Computed values

Within DD-PBE0 on HSE06 geometries, the B_{i} defect in 4H-silicon carbide (4H polytype, charge 0, spin 1/2, about Cs symmetry, nucleus: Si with 3 C at 1.86 to 1.89 Å and 1 B at 1.90 Å, 2.57 Å from the atom with the most spin) (remark: this charge is never the stable one) is found to have an integrated spin magnetization in the atom's Voronoi volume of 0.068 electrons.
The Cr_{i}–Al_{Si} complex in Si (silicon) (charge +1, spin 2, about Cs symmetry, nucleus: Si with 4 Si at 2.33 to 2.41 Å and 1 Cr at 2.55 Å, 2.55 Å from the atom with the most spin) was studied in DFT-HSE06, where its integrated spin magnetization in the atom's Voronoi volume equals 0.047 electrons, its Ns↑ − Ns↓ in the atom's PAW sphere equals -0.004 electrons, its spin-up minus spin-down p occupation in the atom's PAW sphere equals 0.003 electrons and its d-orbital spin population in the atom's PAW sphere equals 0.008 electrons.
The Co_{i} defect in monoclinic hafnium oxide (P2_1/c) (charge +2, spin 1/2, about Ci symmetry, nucleus: Hf with 7 O at 2.02 to 2.27 Å, 3.29 Å from the atom with the most spin, mean of 2 alike) was studied in r²SCAN on HSE06 geometries, where its integrated spin magnetization in the atom's Voronoi volume equals 0.000 electrons.
Within PBEsol on HSE06 geometries, B on Si's site in beta-Si3N4 (P63/m) (charge 0, spin 1/2, about Cs symmetry, nucleus: Si with 4 N at 1.72 to 1.81 Å, 1.81 Å from the atom with the most spin, mean of 2 alike) is found to have an integrated spin magnetization in the atom's Voronoi volume of 0.002 electrons.
Within r²SCAN on HSE06 geometries, the Ir_{Si} defect in quartz (silica) (P3_221) (charge -3, spin 1, about C1 symmetry, nucleus: Si with 3 O at 1.66 to 1.68 Å and 1 Ir at 2.23 Å, 2.23 Å from the atom with the most spin) (remark: the ground state is unsure) is found to have an integrated spin magnetization in the atom's Voronoi volume of -0.008 electrons.